Formula	System	Method	Remark	Calculated Γ-point bandgap (median, with band-tail states) [eV]
a-SiOCN (11 at.% H, Si₄₀O₄₀N₁₈C₁₀H₁₄ supercell)	cell size: 122 atoms, number of cells: 5	PBE0-D3(BJ) on r2SCAN+rVV10 geometries	the glass is a bond-switching model	6.46
Nb₂O₅ glass	cell size: 105 atoms, number of cells: 5	PBE0-D3(BJ) on r2SCAN+rVV10 geometries	a learned potential made the glass	4.95
amorphous GeS2	over 5 cells of 102 atoms	PBE0-D3(BJ) on r2SCAN+rVV10 geometries	a learned potential made the glass	2.79
regular-density glassy SiO₂ (structure created by bond switching)	cell size: 108 atoms, number of cells: 5	r2SCAN on r2SCAN+rVV10 geometries	the glass is a bond-switching model	6.41
HfAl₂O₅ glass	cell size: 112 atoms, number of cells: 5	r2SCAN+rVV10	a learned potential made the glass	4.54
TiO₂ glass	cell size: 108 atoms, number of cells: 5	r2SCAN on r2SCAN+rVV10 geometries	a learned potential made the glass	2.99
HfSiO₄ glass	cell size: 108 atoms, number of cells: 5	r2SCAN on r2SCAN+rVV10 geometries	a learned potential made the glass	4.69
low-k organosilicate glass (SiCOH) with a 2:3 CH3:Si ratio (Si₂₇C₁₈O₄₅H₅₄ supercell)	cell size: 144 atoms, number of cells: 5	PBE0-D3(BJ) on r2SCAN+rVV10 geometries	the glass is a bond-switching model	7.88